* N5 Nb2 Ta2 (space group Cm): PET-MAD-S 1.6 (machine-learned potential) bulk modulus 263 GPa
* Ge2SeTe (space group P21/m), sheet, 2 layers: hybrid DFT (HSE06) ionization potential 4.37 eV
* SrZn, (001) film, about 12 Å thick, with Si for the outermost Zn: DFT (PBEsol) (remark: doubtful: the cells may differ in a second way, such as a distortion that only some of them made, so their differences needn't come from the stated change) work function 2.38 eV
* wurtzite ZnS (space group P63mc), Ti substituting for Zn, 1 in 18: MGGAC net spin moment of the cell 2.018 μB, largest spin moment on one atom 1.595 μB
* Ga1 Pt2 Sb1 Ti2 (space group I-42d): LAK (remark: doubtful) electron effective mass 0.66 m_e
* CaZn2Bi2 (space group P-3m1), (10-11) surface, 7.0 Å film: r2SCAN+SOC work function 3.93 eV
* Rh1 V7 (space group I4/mmm), (100) slab, film thickness 10.4 Å: DFT (r2SCAN) surface energy 2.81 J/m2
* In1 Mg1 Zr2 (space group P4/mmm): DFT-LDA density of states within about 0.4 eV of the Fermi level 0.836 states/eV per atom
* Ga2 Te5 (space group C2/m), neutral Te$_\text{Ga}$ defect, 35-site supercell, μ_Te at the Te-rich limit: PET-OMat-S (machine-learned potential) (remark: doubtful: it includes the strain energy of another functional's geometry) formation energy 0.92 eV
* Mo1 S6 Sn1 W1 (space group Cm), ultrathin sheet, 1L: HSE06+D3 electron affinity 5.18 eV
* C3 Mo1 Nb1 Ta4 (space group P3m1), neutral V$_\text{Ta}$ defect (site 1 of 4), 36 atoms per supercell: DFT (r2SCAN) mean outward shift of the defect site's first shell of neighbours 0.061 Å, largest shift of a host atom 0.089 Å
* CsZnAs (space group P-6m2), neutral Zn vacancy, 36-atom cell: hybrid DFT (HSE06) calculated gap between filled and empty levels 0.229 eV, largest spin moment on one atom 0.231 μB
* WTe2, sheet: DFT-LDA ionization potential 5.03 eV
* Nb2CSSe (space group P3m1), sheet, 2 layers: r2SCAN+D3(BJ) cleavage energy 0.59 J/m2
* Sb4 Ta5 (space group I4/m), (001) slab, film thickness 7.0 Å: DFT (r2SCAN) density of states within about 0.2 eV of the Fermi level 0.748 states/eV per atom
* ordered Hf$_{0.5}$Ti$_{0.5}$N (space group P6$_{3}$/mmc), (11-20) slab, film thickness 6.1 Å: DFT (r2SCAN) density of states within about 0.2 eV of the Fermi level 0.308 states/eV per atom